Computed values

Mo₄TaSe₁₀ (P1) by rev-vdW-DF2 → density of states within about 0.4 eV of the Fermi level 0.372 states/eV per atom
ordered Sc₂MnFeSi₁.₅Ge₀.₅ (Pm) by r2SCAN → density of states within about 0.4 eV of the Fermi level 0.643 states/eV per atom, spin polarisation near the Fermi level -17.09 %, largest spin moment on one atom 3.527 μB
Co5GaC2 (Immm) by r2SCAN (remark: doubtful: it relaxed to a cell whose proportions differ from the given one's by over 8%) → density of states within about 0.4 eV of the Fermi level 0.600 states/eV per atom, largest spin moment on one atom 1.774 μB
La₄GePTe₂ (P2/m) by r2SCAN → density of states within about 0.4 eV of the Fermi level 0.331 states/eV per atom
ordered ReS₀.₄Se₀.₈Te₀.₈ (P3m1) by HSE06 → density of states within about 0.4 eV of the Fermi level 0.531 states/eV per atom
In₃FeZr₂ (P6₃/mmc) by PBEsol (remark: not the ground state) → density of states within about 0.4 eV of the Fermi level 1.042 states/eV per atom, spin polarisation near the Fermi level -15.68 %, shear modulus (Hill average) 60.31 GPa, Young's modulus (Hill average) 152.1 GPa, elastic constant C11 180.8 GPa, elastic constant C12 69.32 GPa
Bi₂Rb₆SC₄O₁₆ (Fd3̄) by TM → density of states within about 0.4 eV of the Fermi level 0.192 states/eV per atom
Al₃Pu (Pm3̄m) by OFR2 → density of states within about 0.4 eV of the Fermi level 1.030 states/eV per atom, largest spin moment on one atom 5.098 μB
Lu₂Br₅ (P2₁/m) by rev-vdW-DF2 (remark: doubtful: the average over energy may be far from the value at the Fermi level itself, and can even change the other way) → density of states within about 0.4 eV of the Fermi level 0.365 states/eV per atom
CuLa₂P₂O (C2/m) by SOGGA → density of states within about 0.4 eV of the Fermi level 0.148 states/eV per atom
Sn₂MoZrS₈ (C2/m), uniaxial strain ∥ [100]: +2.4% by AM05 → density of states within about 0.4 eV of the Fermi level 0.476 states/eV per atom
Sr4Ru2CoNiSi4 (Aem2) by optPBE-vdW → density of states within about 0.4 eV of the Fermi level 0.653 states/eV per atom
Ga₃Y₅ (P6₃/mcm) by r2SCAN+rVV10 → density of states within about 0.4 eV of the Fermi level 1.040 states/eV per atom
Al₈Fe₄Zr (I4/mmm), under an applied pressure of 5 GPa by HISS → density of states within about 0.4 eV of the Fermi level 0.290 states/eV per atom, spin polarisation near the Fermi level -22.78 %, largest spin moment on one atom 2.610 μB
ordered ZrSe₁.₂Te₀.₈ (P3̄m1) by r2SCAN+rVV10 → density of states within about 0.4 eV of the Fermi level 0.232 states/eV per atom, shear modulus (Hill average) 21.49 GPa, Young's modulus (Hill average) 52.39 GPa, elastic constant C11 96.86 GPa, elastic constant C12 20.53 GPa, elastic constant C13 10.00 GPa
Ba3Ta2CrO9 (P-3m1), -1% uniaxial strain along [0001] by r2SCAN+rVV10 → density of states within about 0.4 eV of the Fermi level 0.134 states/eV per atom, spin polarisation near the Fermi level -70.86 %, largest spin moment on one atom 2.303 μB, energy relative to the unstrained cell 1.103 meV/atom, uniaxial stress, positive in tension -2.724 GPa
Sr2ScRuO6 (P4/mmm), P4/mmm order with 67% unlike pairs by r2SCAN → density of states within about 0.4 eV of the Fermi level 0.546 states/eV per atom, energy relative to the Fm-3m order 109.9 meV/atom
holmium monoselenide (HoSe) (I4/mmm) by GAM → density of states within about 0.4 eV of the Fermi level 4.321 states/eV per atom, largest spin moment on one atom 3.112 μB
α-HgNa, under an applied pressure of 3 GPa by r2SCAN → density of states within about 0.4 eV of the Fermi level 0.364 states/eV per atom
Sn5S6Te4 (P3m1), +1.6% biaxial strain in the (0001) plane by HSE06+D3(BJ) → density of states within about 0.4 eV of the Fermi level 0.120 states/eV per atom
Sn₄TaS₈Se₂ (P3m1) by r2SCAN+rVV10 → density of states within about 0.4 eV of the Fermi level 0.166 states/eV per atom
C₁₈H₁₂CuS₁₂ (P1̄), (010)-plane biaxial strain: +0.75% by PBEsol+D3(BJ) → density of states within about 0.4 eV of the Fermi level 0.139 states/eV per atom
Ga₃Ta₅ (I4/mcm) by r2SCAN → density of states within about 0.4 eV of the Fermi level 0.536 states/eV per atom
ZrB₂C (R3̄m) by LDA → density of states within about 0.4 eV of the Fermi level 0.293 states/eV per atom, shear modulus (Hill average) 126.0 GPa, Young's modulus (Hill average) 319.0 GPa, elastic constant C11 544.1 GPa, elastic constant C12 148.8 GPa, elastic constant C13 78.78 GPa